Simulation summary

| crystal | system | method | remark | d_min(O–Ru), adsorbate O to surface Ru [Å] | d_min(C–Ru), adsorbate C to surface Ru [Å] | r_max(Ru–C), adsorbate-internal bonds [Å] | r_max(C–O), adsorbate-internal bonds [Å] | r_max(Ru–O), adsorbate-internal bonds [Å] | length of the longest C-C bond within the adsorbed species [Å] |
|---|---|---|---|---|---|---|---|---|---|
| Ru(hfac)2(CO)2 adsorbed on Ru(0001) precovered with 0.6 hfac per nm² | 1.59 nm² cell, hfac: hexafluoroacetylacetonate | rev-vdW-DF2 | an adsorbed state may be short-lived | 2.04 | 2.17 | 1.87 | 1.42 | 2.19 | 1.55 |